Calculations on Sn<sub>2</sub>CdPd<sub>3</sub>Gd<sub>3</sub> in Amm2 with PBEsol (remark: doubtful) yield a formation energy referenced to the P-62m phases of GdPdSn and GdPdCd of 9.508 meV atom⁻¹.